DFT results

rev-vdW-DF2 predicts that the reaction SiH4* → SiH3* + H* on Si-terminated tetragonal MoSi2(112) precovered with 4.0 N(CH3)2 per nm² (A = 1.24 nm²) (remark: this method missed its lab check on clean surfaces' barriers; the saddle has no imaginary mode on a rigid slab) has an intrinsic activation energy of the surface step, from the adsorbed reactant of 0.94 eV, an apparent activation energy relative to the gas-phase reactant of 0.70 eV and a transition-state energy relative to that on the clean surface, both referenced to the gas phase of 0.46 eV. r²SCAN+rVV10//rev-vdW-DF2 gives the reaction CO* → C* + O* on Ir(111) precovered with 3.9 CH per nm² (A = 1.03 nm²) (remark: the same calculation in rev-vdW-DF2 missed its lab check on clean surfaces' barriers) an intrinsic activation energy of the surface step, from the adsorbed reactant of 3.56 eV, a reverse barrier referenced to the products adsorbed separately of 1.93 eV, an apparent activation energy relative to the gas-phase reactant of 1.31 eV and a transition-state energy relative to that on the clean surface, both referenced to the gas phase of 0.49 eV. r²SCAN+rVV10//rev-vdW-DF2 gives dissociation of adsorbed SiH2Cl into SiHCl* and H* on Si-terminated C54 TiSi2(111) (remark: the same calculation in rev-vdW-DF2 missed its lab check) an intrinsic activation energy of the surface step, from the adsorbed reactant of 0.21 eV. r²SCAN+rVV10//rev-vdW-DF2 gives the reaction (Cp)* → cyclo[CCHCHCHCH]* + H* on Si-terminated CoSi2(111) (remark: the same calculation in rev-vdW-DF2 missed its lab check) an intrinsic activation energy of the surface step, from the adsorbed reactant of 0.95 eV.